First-principles data

compound  space group  functional  remark  result
CdS  #187  WC  doubtful  D(E) averaged from about 0.2 eV below to about 0.2 eV above EF 0.172 states/eV per atom
ordered In0.5Ga0.5Sb  #216  GGA-PBEsol  -  ρ 5.622 g/cm³; average nearest-neighbour interatomic distance 2.705 Å; a-axis length 12.65 Å